DFT results

Y3TaO7 in #20 by GGA-PBEsol → formation energy per atom -3.5 eV atom⁻¹
WTiP2Cl2 in #187 by GGA-PBEsol (remark: doubtful: it includes the strain energy of another functional's geometry) → formation energy per atom -0.1 eV atom⁻¹